α-cristobalite SiO2(101) with a single-silanol density of 4.9 × 10^14 cm⁻², etch step (*O)2Si(OH)2 + H3PO4(g) → (*O)Si(OH)2(OPO(OH)2) + *OH (H3PO4 breaking the Si-O back bond; once the site has reacted with 1 H2O), simulation cell with a 1.63 nm² cross-section parallel to the surface | transition-state theory on r2SCAN+rVV10 (remark: this method missed its lab check on barriers; a higher saddle may lie on the way; the saddle may be that of another motion) | log10 of the reaction rate per free site (s⁻¹) from the gas at 1 Torr and 600 °C -0.1 | base-10 logarithm of the forward rate constant in s⁻¹ at 25 °C, with the adsorbed state as the initial state -9.5 | base-10 logarithm of the forward rate constant in s⁻¹ at 250 °C, with the adsorbed state as the initial state -0.3 | base-10 logarithm of the forward rate constant in s⁻¹ at 600 °C, with the adsorbed state as the initial state 4.5
clean silicon (001) 2×1 surface with SB steps of the rebonded type, reaction SiHCl3(g) → SiCl3* + H* (dissociative adsorption) at two neighbouring rebonded atoms at a step's foot (bare Si and bare Si), cell cross-section 4.73 nm² parallel to the surface | transition-state theory on HSE06-D3(BJ)//r2SCAN+rVV10 (remark: r2SCAN+rVV10 missed its lab check on barriers; a structure isn't fully relaxed; the steps were kept buckled, though a level form with spins is lower in some methods) | log10 of the reaction rate per free site in s⁻¹ from the gas at 1 Torr and 600 °C 4.3 | log10 of the reaction rate per free site in s⁻¹ from the gas at 1 Torr and 800 °C 3.8 | log10 of the reaction rate per free site in s⁻¹ from the gas at 1 Torr and 1000 °C 3.6 | base-10 logarithm of the rate constant (s⁻¹) at 400 °C, with the adsorbed state as the initial state 11.4 | base-10 logarithm of the rate constant (s⁻¹) at 600 °C, with the adsorbed state as the initial state 11.5 | base-10 logarithm of the rate constant (s⁻¹) at 800 °C, with the adsorbed state as the initial state 11.6